DFT results

* Ba3La3AsP2Se3 (space group Cm): rev-vdW-DF2 (remark: doubtful: it includes the strain energy of another functional's geometry) energy of mixing from BaLaPSe and BaLaAsSe in the R3m structure 0.727 meV/atom